DFT results

formula, system, method, remark, "Et − Ev (+4/-1), a-In3GaZn2O8 [eV]"
N on O's site near the interface of amorphous Al2O3 on amorphous In3GaZn2O8, "0.1 Å into the amorphous In3GaZn2O8 from interface 1, at a site bonded to 1 Al + 1 Ga + 1 In", HISS, one site in one model; a metastable level in HSE06; the glass itself may hold the carrier; includes a wider rearrangement of the stack; not converged with the cell's size; an unsure charge correction; its depth differs with its charge; the same calculation in HSE06 missed its lab check, 2.60